Computed values

An F atom (bonded to 2 Hf of the surface) of reacted SiF4 (split into F3Si (on Hf and O) and F (on Hf)) on bare m-HfO₂(001) surface (coverage 0.95 per nm²) was studied in HSE06 ΔSCF on r2SCAN+rVV10 geometries (remark: its lab check passed, but had no case like this; the surface is metastable, as it has a lower form; other products may be lower), where its F 1s core ionization energy (relative to the vacuum level of the surface with no adsorbate, calibrated using one experimental peak) equals 690.54 eV.